DFT results

[r²SCAN+D3(BJ)] orthorhombic CuGeO3, -1.5% axial strain in the [010] direction (remark: not the ground state): largest local magnetic moment (spin contribution) = 0.712 Bohr magnetons, energy relative to the unstrained structure = 2.691 meV per atom, σ (uniaxial, tension positive) = -4.892 GPa
[PBEsol] ordered Mg1.5Zn0.5Ag (#65): atomic volume = 17.5 A^3/atom
[r2SCAN] BaAu2Sn2 (#139): lowest zone-centre optic mode frequency (negative when imaginary) = 42.52 1/cm
[PET-OMAD-S (machine-learned potential)] AlIn6GaN8 (P3m1): E_f = -0.21 eV per atom